Simulation summary

Compound  Space group  Method  K0 [GPa]
iridium rhodium sulfide Ir₂RhS₈  P1̄  PET-MAD-S 1.6 (machine-learned potential)  107